According to Boltzmann equation in r2SCAN+rVV10, Cu2BeGeTe4 (I-4) has an off-diagonal fraction κ_OD/κ_L at room temperature (BTE, r2SCAN) of 0.46 %, a max/min LTC anisotropy at room temperature (DFT-r2SCAN + BTE) of 1.08, a lowest principal lattice thermal conductivity at room temperature from the phonon Boltzmann equation with r2SCAN force constants of 11.99 W/m-K, an average phonon broadening relative to mode frequency at room temperature from the BTE with the r2SCAN functional of 0.93 % and an average lattice thermal conductivity at room temperature (r2SCAN+rVV10) of 12.66 W/m-K.
At the Boltzmann equation in r2SCAN+rVV10 level, stannite Cu2CdSiTe4 shows an off-diagonal fraction κ_OD/κ_L at room temperature (BTE, r2SCAN) of 1.94 %, a max/min LTC anisotropy at room temperature (DFT-r2SCAN + BTE) of 1.28, a lowest principal lattice thermal conductivity at room temperature from the phonon Boltzmann equation with r2SCAN force constants of 4.25 W/m-K, an average phonon broadening relative to mode frequency at room temperature from the BTE with the r2SCAN functional of 1.57 % and a mean κ_lat at room temperature obtained by solving the phonon Boltzmann equation with r2SCAN force constants of 5.04 W/m-K.